r2SCAN+D3(BJ) gives monoclinic Ga3AlBAs5(010) in Cm (7.7 Å thick film) an electron affinity of 4.18 eV. r2SCAN gives trigonal NaMgCuF6(11-20) in P312 (7.7 Å thick film) (remark: doubtful: the run may have ended in a false, metastable or unconverged electronic or spin state) an electron affinity of 7.58 eV. rev-vdW-DF2 gives orthorhombic PbTe2(001) in Pnnm (4.7 Å thick film) an electron affinity of 3.83 eV. HSE06 gives tetragonal ordered Ge0.8Si0.2(101) in I41/amd (film thickness: 11.8 Å, termination: H) an electron affinity of 3.23 eV. HSE06 gives orthorhombic ordered Cs0.5Rb0.5PbBi(010) in Imm2 (7.0 Å thick film) an electron affinity of 2.43 eV. HSE06 predicts that the (11-20) surface of Hg3Zn2Te5 in R3m (4.5 Å film) has an electron affinity of 3.29 eV. HSE06 predicts that orthorhombic Sc2S2Se(100) in Immm (14.9 Å thick film) has an electron affinity of 3.58 eV. OFR2 gives rhombohedral ordered Hg0.2Zn0.8S0.6Te0.4(11-20) in R3m (6.1 Å thick film) an electron affinity of 3.84 eV.